Simulation summary

Re(0001) with 1.0×10¹⁴ F/cm² on its terrace, etch step *ReF3 + *F → ReF4(g) (the Re is an adatom, and takes F from the terrace), 1.05 nm² cell by r²SCAN+rVV10 -> Re-F separation at the saddle point (bond formed in the reaction) 2.26 Å, length of the shortest of 3 scissile Re-F bonds in the transition-state geometry 3.02 Å, length of the longest of 3 scissile Re-F bonds in the transition-state geometry 5.22 Å, lower bound on the imaginary frequency of the transition state 80 1/cm